Simulation summary

crystal & symmetry & system & method & result \\
\hline
bare AlN(10-10) & - & surface Al atom (bonded to 3 N, and to N of the adsorbate; level with the adsorbate-free surface's top heavy atom) beside intact adsorbed HNMe2, coverage 1.08 per nm² & r²SCAN on r²SCAN+rVV10 geometries & ground-state partial charge on Al from Bader analysis 2.39 e; Bader charge of Al with the core hole (hole charge included) 2.68 e \\
hexagonal BaZnSn & P63/mmc & crystal structure from r2SCAN & PBEsol & ballistic conductance per unit area across the (0001) plane 0.0657 ×10¹⁵ S/m²; ballistic conductance per unit area across the (10-10) plane 0.124 ×10¹⁵ S/m²; ballistic conductance per unit area across the (11-20) plane 0.125 ×10¹⁵ S/m²; ballistic conductance per unit area across the (10-11) plane 0.119 ×10¹⁵ S/m² \\